DFT results

* orthorhombic SnSi5C2 (space group Amm2): PET-OMAD-S (machine-learned potential) incompressibility 104 GPa
* monoclinic Ag2B2TeS2Se (space group C2): DFT (PBEsol) incompressibility 80 GPa
* rhombohedral LiNi2IO6 (space group R3): DFT (PBEsol) incompressibility 133 GPa
* hexagonal YZr3 (space group P-6m2): hybrid DFT (HSE06) incompressibility 77 GPa
* cubic Ti3Bi (space group Pm-3n): PET-OMAD-S (machine-learned potential) incompressibility 110 GPa
* trigonal Mg3Zn3S4Te2 (space group P3m1): DFT (PBEsol) incompressibility 54 GPa
* orthorhombic Ba2Au3Ga (space group Pmm2): DFT (PBEsol) incompressibility 51 GPa
* Li2Be2PBi (space group P4mm): DFT (PBEsol) incompressibility 50 GPa
* Sc2InAlN4 (space group R-3m): PET-OMat-S+D3(BJ) (machine-learned potential) incompressibility 203 GPa
* In4Sb3Se (space group I-42m): DFT (PBEsol) incompressibility 39 GPa
* rhombohedral KTaF6 (space group R-3): DFT (r2SCAN) incompressibility 16 GPa
* orthorhombic Ca3Te2Se (space group Immm): SevenNet-l3i5 (machine-learned potential) incompressibility 38 GPa
* monoclinic YSc3O8 (space group Cm): DFT (PBEsol) incompressibility 178 GPa
* MgYPdAg (space group F-43m): DFT (PBEsol) incompressibility 86 GPa
* orthorhombic GaAl5P6 (space group Pmm2): DFT (PBEsol) incompressibility 87 GPa
* trigonal Al6PAs4Sb (space group P3m1): DFT (PBEsol) incompressibility 70 GPa